DFT results

With r2SCAN with spin-orbit coupling, we obtain for IrPSe in Pca21 a VBM spin splitting (r2SCAN) of 99 meV, a r2SCAN-calculated Rashba SOC parameter α of the VB edge of 1.41 eV Å, a fraction of the valence-band-edge spin texture along a single axis (r2SCAN) of 100 %, a r2SCAN overall share of valence-band-edge spins along a single axis of 100 % and a r2SCAN spin splitting at the conduction band minimum of 6 meV.

With r2SCAN with spin-orbit coupling, we obtain for Ba5SnSbI3 in Cm a VBM spin splitting (r2SCAN) of 12 meV, a r2SCAN spin splitting at the conduction band minimum of 0.000 meV, a r²SCAN conduction-band-edge Rashba constant of 0.04 eV Å and a valley splitting energy at the top of the valence band with the r2SCAN meta-GGA of 0.000 meV.